Calculated properties

Calculations on Rb2PaTaSe6 in R3m (treated as non-magnetic) with r2SCAN+rVV10 yield a formation energy of -1.28 eV/atom.
Calculations on CsIOCl2 in Pba2 with r2SCAN+rVV10 yield a formation energy of -1.02 eV/atom.